a-In–Ga–Zn–O with cation ratio In:Ga:Zn = 2:1:1, In atom (bonded to 5 O; 2.97 Å from the defect) at an O vacancy with one H 2.2 Å away (charge -1; as H on metal; the missing O was bonded to 1 In and 2 Ga; the metals nearest to the vacant site are Ga at 1.0 Å, Ga at 1.8 Å, In at 2.7 Å, In at 3.0 Å and Zn at 3.4 Å); LAK on r2SCAN geometries (remark: such values missed their lab check, which had only other elements; a learned potential made the glass; metals trap two of the electrons, and in HSE06 such forms are almost never as stable as charge +1); ¹¹⁵In C_Q: 181 MHz
a-InGaO (In:Ga = 3:1), In atom (bonded to 6 O; 3.71 Å from the defect) at an O vacancy holding one H (charge +1; as H on metal; the missing O was bonded to 4 In; nearest metals In at 2.2 Å, In at 2.3 Å, In at 2.3 Å, In at 2.4 Å and In at 3.6 Å); r²SCAN (remark: such values missed their lab check, which had only other elements; a learned potential made the glass); ¹¹⁵In C_Q: 304 MHz; asymmetry parameter η of the electric field gradient tensor: 0.70
a-InZnO (In:Zn = 2:1), In atom (bonded to 4 O; to 5 O without the defect; 2.37 Å from the defect) at an O vacancy (charge +2; the missing O was bonded to 4 In and 1 Zn; nearest metals Zn at 2.3 Å, In at 2.4 Å, In at 2.4 Å, In at 2.5 Å and In at 2.8 Å); r²SCAN (remark: such values missed their lab check, which had only other elements; a learned potential made the glass; includes a lasting rearrangement of the glass; the sign means little, as η is near 1); ¹¹⁵In C_Q: 276 MHz; asymmetry parameter η of the electric field gradient tensor: 0.97
a-In–Ga–Zn–O with cation ratio In:Ga:Zn = 2:3:1, In atom (bonded to 4 O; to 5 O without the defect; 3.75 Å from the defect) at an O vacancy (charge +2; the missing O was bonded to 1 In and 2 Ga; nearest metals In at 1.9 Å, Ga at 2.5 Å, Ga at 2.6 Å, Ga at 3.0 Å and Ga at 3.3 Å); r²SCAN (remark: such values missed their lab check, which had only other elements; a learned potential made the glass); ¹¹⁵In C_Q: -253 MHz; asymmetry parameter η of the electric field gradient tensor: 0.15
amorphous In-Zn oxide (In:Zn = 1:2), In atom (bonded to 5 O at 2.08 to 2.18 Å), defect-free, quenched sample 6; r2SCAN with semicore states (remark: such values missed their lab check, which had only other elements; a learned potential made the glass); ¹¹⁵In C_Q: 174 MHz
a-In–Ga–Zn–O with cation ratio In:Ga:Zn = 5:1:6, In atom (bonded to 5 O at 2.10 to 2.21 Å), pristine, quenched model 7; r2SCAN with semicore states (remark: such values missed their lab check, which had only other elements; a learned potential made the glass); ¹¹⁵In C_Q: 149 MHz
a-InGaO (In:Ga = 2:1), In atom (bonded to 6 O; 3.23 Å from the defect) at an O vacancy holding one H (charge +1; as H on metal; the missing O was bonded to 2 In and 1 Ga; nearest metals Ga at 1.9 Å, In at 2.1 Å, In at 2.4 Å, Ga at 3.0 Å and In at 3.1 Å); r²SCAN (remark: such values missed their lab check, which had only other elements; a learned potential made the glass); ¹¹⁵In C_Q: 285 MHz; asymmetry parameter η of the electric field gradient tensor: 0.86
a-InGaO (In:Ga = 1:1), In atom (bonded to 5 O at 2.06 to 2.20 Å), pristine, quenched model 8; LAK on r2SCAN geometries (remark: such values missed their lab check, which had only other elements; a learned potential made the glass; the sign means little, as η is near 1); ¹¹⁵In C_Q: -148 MHz